Computed values

At the r²SCAN level, Hf2FeZn in P4/mmm shows a magnetization M of 0.12 Bohr magnetons per atom.
According to HSE, Mg<sub>3</sub>Nb<sub>2</sub>O<sub>8</sub> in C2/m has a theoretical energy band gap of 5.93 eV.
At the r2SCAN+rVV10 level, europium monotelluride in Pm-3m shows a mean Bader basin volume V<sub>Bader</sub> of Eu of 22.0 Å3 and a mean Bader basin volume V<sub>Bader</sub> of Te of 40.5 Å3.
According to r²SCAN, SnF3 in Fm-3m has a V<sub>zz</sub> at the F nucleus of 13.8 ×10²¹ V/m² and an EFG asymmetry parameter η at the F site of 0.00.